DFT results

With HSE, we obtain for Al3 Se2 Te2 in C2/m, No. 12 (-0.75% (100) biaxial strain) an average DOS within approximately ±0.2 eV of the Fermi level of 0.203 states/eV per atom, an elastic strain energy of 0.928 meV/atom and an average in-plane normal stress (+ tensile, − compressive) of -0.879 GPa. With r²SCAN, we obtain for YCd2Al2 in I4/mmm an average DOS within approximately ±0.2 eV of the Fermi level of 0.220 states/eV per atom.